Q: What does r2SCAN ΔSCF on r2SCAN+rVV10 geometries give for a surface Ni atom (bonded to 4 Si, and to Sn of the adsorbate; 0.1 Å above the adsorbate-free surface's top heavy atom) beside reacted Sn(NMe2)4 (split into C6H18N3Sn (on Ni and Si) and C2H6N (on Si)) on clean (010) face of orthorhombic NiSi (Pnma, shortest axis b) (coverage = 0.44/nm2) (remark: its lab check passed, but had no case like this; the thin slab distorts; the surface is metastable, as it has a lower form; other products may be lower)?
A: The ΔE_B(Ni 2p3/2) relative to the substrate line is -0.51 eV, the initial-state component of the Ni 2p3/2 binding energy shift with respect to the substrate line is -0.55 eV and the ΔBE_final(Ni 2p3/2) vs. substrate peak is 0.04 eV.

Q: What does r2SCAN ΔSCF on r2SCAN+rVV10 geometries give for a surface Ni atom (bonded to 9 Ni, and to C of the adsorbate; 0.1 Å above the adsorbate-free surface's top heavy atom) beside the adsorbed product of the step ZnEt2 → ZnEt* + Et* on uncovered (111) face of nickel (coverage = 1.20/nm2) (remark: its lab check passed, but had no case like this; the product may have lower forms; about the mean of a spin-split line)?
A: The ΔE_B(Ni 2p3/2) relative to the substrate line is -0.04 eV, the initial-state component of the Ni 2p3/2 binding energy shift with respect to the substrate line is -0.27 eV and the ΔBE_final(Ni 2p3/2) vs. substrate peak is 0.23 eV.